First-principles data

chalcopyrite silver indium sulfide (110) surface, 8.4 Å thick layer | LDA | E$_{vac}$ − E$_{CBM}$ 4.75 eV
AlBNAs (11$\bar{2}$0) surface (R3m), 8.1 Å thick layer | HSE06@PBE | calculated electronic band gap 1.34 eV
LaAu$_2$, thin (110)-oriented layer, ~8 Å thick | PBE | density of states N(E) averaged over approximately E$_F$ ± 0.2 eV 0.765 states/eV per atom
copper diselenide (001) surface (Pnnm), 9.5 Å thick layer | r²SCAN (remark: doubtful: it includes the strain energy of another functional's geometry) | surface energy σ 0.43 J m⁻²
GaAlO$_3$ (10$\bar{1}$1) surface (R$\bar{3}$), 16.1 Å thick layer | PBEsol | ionization potential 7.07 eV
Sn2GeSi3N8 (Pm) | PBEsol+D3(BJ) (remark: doubtful: it includes the strain energy of another functional's geometry) | formation energy from the elements -0.59 eV atom⁻¹
Mg$_3$Bi (111) surface (Pm$\bar{3}$m), 15.8 Å thick layer | PBEsol+D3(BJ) (remark: doubtful: it includes the strain energy of another functional's geometry) | surface energy σ 0.84 J m⁻²
SnGe$_7$Se$_5$Te$_2$S (Pm) | rev-vdW-DF2 | formation energy from the elements -0.23 eV atom⁻¹
FeNiB$_2$ (P2$_1$/m), neutral V$_{Fe}$, 32-atom supercell | PBEsol | density of states N(E) averaged over approximately E$_F$ ± 0.4 eV 0.460 states/eV per atom
TaWMoN$_3$ (R3), +0.75% biaxial strain in the (0001) plane | PBE | a-axis lattice constant 5.068 Å | lattice constant c 8.577 Å
Cs$_3$K$_3$ZnSe$_4$ (P6$_3$mc) | PBEsol (remark: doubtful: it includes the strain energy of another functional's geometry) | formation energy from the elements -1.19 eV atom⁻¹
InGa$_5$P$_6$ (Cm), neutral In$_{P}$ (site 1 of 4), 36-atom supercell, referenced to the pure elements | PET-OMat-S (machine-learned potential) | defect formation energy 2.99 eV